Calculated properties

crystal, case, method, remark, result
antipolar Pbca Hf0.5Zr0.5O2 (211) slab in vacuum (5 cation layers), "indexed on a 10.0 × 5.2 × 5.1 Å cell, Hf and Zr in alternate planes, in-plane lattice relaxed, with areas as cut, bare", r²SCAN+rVV10, not checked against measurements; the k-mesh can miss a band edge, higher of the two faces' vacuum levels minus the valence band edge energy 7.16 eV; ionisation energy on the lower-vacuum-level side 7.11 eV; χ (face with higher E_vac) 3.08 eV; lower-vacuum-level-side electron affinity 3.02 eV; calculated bandgap (counting any surface states) 4.09 eV
unsupported (100) nanosheet comprising 6 cationic layers of orthorhombic Pca21-ZrO2, "polar axis c, 1×2 cell, bare, doped with 1 Mg for Zr and 1 O vacancy per 51 Å² cell, dopants in the middle layers", one-shot HSE06 on r²SCAN+rVV10 orbitals and geometries, not checked against measurements; the doped film is only metastable; the k-mesh can miss a band edge, higher of the two faces' vacuum levels minus the valence band edge energy 8.34 eV; ionisation energy on the lower-vacuum-level side 8.17 eV; χ (face with higher E_vac) 3.30 eV; lower-vacuum-level-side electron affinity 3.12 eV; calculated bandgap (counting any surface states) 5.05 eV
free-standing rock-salt (Fm-3m) ZnO(100) slab with 8 cation layers, "2×2 cell, with 2 H2O taken up on each face per 36 Å² cell", one-shot HSE06 on r²SCAN+rVV10 orbitals and geometries, this method missed its lab check; sensitive to the arrangement of H; the k-mesh can miss a band edge, mean bulk-based ionization potential (IP) of the top and bottom surfaces 6.19 eV
a free-standing (001) film of 6 cation layers cut from monoclinic (P21/c) ZrO2, "2×1 cell, bare, doped with 2 Sc for Zr and 1 O vacancy per 54 Å² cell, dopants in the outermost cation layer", one-shot HSE06 on r²SCAN+rVV10 orbitals and geometries, not checked against measurements; the k-mesh can miss a band edge, IP (surface near the dopants) 8.12 eV; ionization potential on the side away from the dopants 8.85 eV; electron affinity (EA) at the face closest to the dopants 2.66 eV; far-side electron affinity 3.40 eV; calculated bandgap (counting any surface states) 5.46 eV
unsupported (101) nanosheet comprising 8 cationic layers of orthorhombic Pca21-HfO2, "polar axis c, with 1 × (O replaced by 2 Cl) on each face per 36 Å² cell", one-shot HSE06 on r²SCAN+rVV10 orbitals and geometries, this method missed its lab check; it may have no barrier to the lower form; only metastable; the k-mesh can miss a band edge, ionization energy from the bulk VBM at the positive polar surface 8.56 eV; ionization energy (IE) from the bulk VBM at the face with negative polarization charge 10.62 eV
self-supporting (101)-cut sheet of tetragonal anatase (I41/amd) TiO2 made up of 6 layers of cations, "2×1 cell, bare, doped with 1 Be for Ti and 1 O vacancy per 39 Å² cell, dopants in the second cation layer", one-shot HSE06 on r²SCAN+rVV10 orbitals and geometries, not checked against measurements; the k-mesh can miss a band edge, IP (surface near the dopants) 8.66 eV; ionization potential on the side away from the dopants 8.08 eV
a free-standing (-111) film of 6 cation layers cut from monoclinic (P21/c) Hf0.5Zr0.5O2, "Hf and Zr in alternate planes, with 2 H2O taken up on each face, doped with 2 La for Hf and 1 O vacancy per 44 Å² cell, dopants in the outermost cation layer at the face with the higher vacuum level before doping", one-shot HSE06 on r²SCAN+rVV10 orbitals and geometries, not checked against measurements; includes a lasting rearrangement of the host; sensitive to the arrangement of H; the k-mesh can miss a band edge, IP (face with the higher vacuum level prior to doping) 6.98 eV; IE at the face with the lower vacuum level in the undoped film 7.31 eV; electron affinity at the face with the higher pre-doping vacuum level 1.46 eV; EA on the side with the lower vacuum level before dopant incorporation 1.78 eV; calculated bandgap (counting any surface states) 5.52 eV
a free-standing (101) film of 8 cation layers cut from polar orthorhombic (Pca21) ZrO2, "polar axis c, 1×2 cell, with 3 × (F⁻ added on the positive face and O replaced by F on the negative face) per 74 Å² cell", one-shot HSE06 on r²SCAN+rVV10 orbitals and geometries, this method missed its lab check; the k-mesh can miss a band edge, ionization energy (IE) from the bulk VBM at the face with negative polarization charge 8.08 eV